Calculated properties

compound & system & functional & remark & energy of the adsorbed products relative to the separated reactants [eV] \\
\hline
clean (110) facet of Mo & reaction MoCp2H2 → C10H11Mo* + H* (by C-H scission; MoCp2H2 = bis(cyclopentadienyl)dihydridomolybdenum) at a full inhibitor layer of butanethiol (bound by BuSH → C4H9S* + ½ H2; 5.9 per nm²), less one molecule per cell,, 1.54 nm² cell & optB88-vdW//r2SCAN+rVV10 & not checked against measurements; the inhibitors move aside, over an unknown barrier & 0.58 \\